Computed values

According to PET-MAD-S 1.6 (machine-learned potential), Na₄Ag₄SeSTe₂ [I4mm] has a B_0 of 36 GPa.

According to PBE, the (100) surface of MgCd2Zn3O6 [C2] (5.1 Å film) has a conduction band minimum below the vacuum level of 4.21 eV.

At the r2SCAN level, a neutral Te-on-In antisite in Ba2YInTe5 [P21] (36-atom cell, from the pure elements) shows an E_f of 2.48 eV.

According to PBE, the (001) surface plane of rock-salt MgSe [Fm3̄m] (film 13.6 angstroms in thickness) has an ionization potential of 5.28 eV.

According to LDA, InGa₂AlP₄ (indium gallium aluminum phosphide) [P4̄m2] (remark: doubtful: the k-points may have missed a band edge, or a crossing of bands) has a calculated largest energy gap near the Fermi level of 1.334 eV and a calculated highest occupied to lowest unoccupied eigenvalue gap of 1.334 eV.

At the PBE level, SrCaPt₃O₈ (strontium calcium platinum oxide) [R3m] shows a ΔE_f of -1.36 eV/atom.

According to PBE, neutral Brᵢ in BaClBr [P4/nmm] (cell size N_atoms = 24) (remark: doubtful) has a total spin magnetic moment of the cell of 0.333 μ_B and a largest local magnetic moment (spin contribution) of 0.113 μ_B.

At the LDA level, neutral Ti_Al (next to 2 Al, 6 Ga and 4 Ti) in intermetallic TiGaAl [I4₁md] (cell size N_atoms = 24) shows a DOS within ~0.4 eV of E_F of 0.520 states/eV per atom.